At the PET-OMAD-S (machine-learned potential) level, Sn₂GeSi (R3m, rhombohedral) shows a B0 of 53 GPa.